Computed values

[PET-MAD-S 1.6+D3(BJ) (machine-learned potential)] Hg2Zn3S4Se (Cm): bulk modulus = 66 GPa